Computed values

Calculations on an O atom (bonded to 4 In; 3.35 Å from the defect) at an O vacancy (charge 0; the missing O was bonded to 3 In and 1 Zn; nearest metals In at 1.8 Å, Zn at 2.4 Å, In at 2.6 Å, In at 2.7 Å and In at 3.0 Å) in amorphous ternary oxide containing indium and zinc in a mole ratio of 5 to 1 with DFT (r2SCAN) (remark: such values missed their lab check; a learned potential made the glass; it may ionize in a larger cell) yield a quadrupole coupling C_Q of ¹⁷O of -3.41 MHz and a field-gradient asymmetry η of 0.82.
With LAK on r²SCAN geometries, we obtain for an O atom (bonded to 1 In, 1 Ga and 1 Zn; 2.97 Å from the defect) at an O vacancy (charge +2; the missing O was bonded to 1 In and 1 Ga; nearest metals In at 2.4 Å, Ga at 2.5 Å, In at 3.0 Å, Ga at 3.3 Å and Zn at 3.3 Å) in low-density a-InGaZnO₄ (ρ = 4.75 g/cm³) (remark: such values missed their lab check; a learned potential made the glass; includes a lasting rearrangement of the glass; the sign means little, as η is near 1) a quadrupole coupling C_Q of ¹⁷O of 3.92 MHz.
Calculations on thermal atomic layer deposition of Rh on Rh(211) using [RhCl(PF₃)₂]2 and H₂ (doses: 10 Pa for 2 s then 100 Pa for 10 s, with 5 s purges) with a mean-field microkinetic model on r²SCAN+rVV10//rev-vdW-DF2 (worse than guessing on published processes) (remark: this model missed its lab check; every site acts as a step edge in the model; the slab's lower magnetic state isn't used; near this end, growth may be false, as it's under a layer whose volatility is assumed) yield a lowest temperature of the ALD window (scanned from 50 to 400 °C) of 50 °C.
Calculations on Re on Ti's site in TiSi2 [Fddd] (with a the shortest axis and c the longest) with r²SCAN + defect scattering theory (remark: not checked against measurements) yield a residual resistivity in the dilute limit (averaged over directions) of 12.2 μΩ cm per at.%, a residual resistivity in the dilute limit (along a) of 11.6 μΩ cm per at.%, a residual resistivity in the dilute limit (along b) of 12.2 μΩ cm per at.% and a residual resistivity in the dilute limit (along c) of 13.0 μΩ cm per at.%.